Calculated properties

NaCuMnGeO4 (I-4, no. 82), start: HSE06 | spin-polarised G₀W₀@HSE06 | HSE06+G0W0 offset of the lowest empty d level above the conduction band minimum: 3.67 eV
Mg5VO6 (C2/m), start: HSE06 | spin-polarised G₀W₀@HSE06 | HSE06+G0W0 offset of the lowest empty d level above the conduction band minimum: 1.82 eV
Ag3Mn(NO3)F6 (P1, no. 1), start: HSE06 | spin-polarised G₀W₀@HSE06 | HSE06+G0W0 offset of the lowest empty d level above the conduction band minimum: 0.00 eV
Ca2CuO3 (Immm, no. 71) | spin-polarised G₀W₀@HSE06 | HSE06+G0W0 offset of the lowest empty d level above the conduction band minimum: 0.30 eV
FeVO3 (P21/c, no. 14), start: HSE06 | spin-polarised G₀W₀@HSE06 | HSE06+G0W0 offset of the lowest empty d level above the conduction band minimum: 0.00 eV
CuMoF5 (P-1, no. 2), start: HSE06 | spin-polarised G₀W₀@HSE06 | HSE06+G0W0 offset of the lowest empty d level above the conduction band minimum: 0.00 eV
MgMo2O5 (Cmcm, no. 63) | spin-polarised G₀W₀@HSE06 | HSE06+G0W0 offset of the lowest empty d level above the conduction band minimum: 0.00 eV
Ag2CrCO2F6 (P-1), start: HSE06 | spin-polarised G₀W₀@HSE06 | HSE06+G0W0 offset of the lowest empty d level above the conduction band minimum: 0.00 eV
Cu3InO6 (Cmmm) | spin-polarised G₀W₀@HSE06 | HSE06+G0W0 offset of the lowest empty d level above the conduction band minimum: 0.00 eV
MgGe2VO6 (R-3, no. 148), start: HSE06 | spin-polarised G₀W₀@HSE06 | HSE06+G0W0 offset of the lowest empty d level above the conduction band minimum: 1.90 eV
Cd4NiO5 (R-3m, no. 166), start: HSE06 | spin-polarised G₀W₀@HSE06 | HSE06+G0W0 offset of the lowest empty d level above the conduction band minimum: 3.15 eV
FeV(BO3)2 (R32, no. 155) | spin-polarised G₀W₀@HSE06 | HSE06+G0W0 offset of the lowest empty d level above the conduction band minimum: 0.00 eV
Cu3MnInSnO6 (C2, no. 5), start: HSE06 | spin-polarised G₀W₀@HSE06 | HSE06+G0W0 offset of the lowest empty d level above the conduction band minimum: 3.39 eV
Mg6Ni3Fe2O12 (C2, no. 5), start: HSE06 | spin-polarised G₀W₀@HSE06 | HSE06+G0W0 offset of the lowest empty d level above the conduction band minimum: 0.00 eV
CuCd4O5 (P-1), start: HSE06 | spin-polarised G₀W₀@HSE06 | HSE06+G0W0 offset of the lowest empty d level above the conduction band minimum: 2.03 eV
NiSnO3 (R-3, no. 148), start: HSE06 | spin-polarised G₀W₀@HSE06 | HSE06+G0W0 offset of the lowest empty d level above the conduction band minimum: 2.30 eV
Cu2Zn2MnSnO6 (Pm, no. 6), start: HSE06 | spin-polarised G₀W₀@HSE06 | HSE06+G0W0 offset of the lowest empty d level above the conduction band minimum: 4.22 eV
Cu3CdMnAsO6 (C2, no. 5), start: HSE06 | spin-polarised G₀W₀@HSE06 | HSE06+G0W0 offset of the lowest empty d level above the conduction band minimum: 3.60 eV
Fe3MoO6 (R-3, no. 148), start: HSE06 | spin-polarised G₀W₀@HSE06 | HSE06+G0W0 offset of the lowest empty d level above the conduction band minimum: 0.00 eV
V5S8 (C2/m, no. 12) | spin-polarised G₀W₀@HSE06 | HSE06+G0W0 offset of the lowest empty d level above the conduction band minimum: 0.00 eV